DFT results

Mn1 Pd1 (#221) by revTPSS (remark: not the ground state) => net magnetization 2.3 μB/atom